Simulation summary

- Hg5ZnSSe5 [Pm], keeping the Cd5ZnSSe5 lattice: PBE mean distance to the nearest neighbour 2.586 Å, mean distance from the Hg site to its 4 nearest neighbours 2.669 Å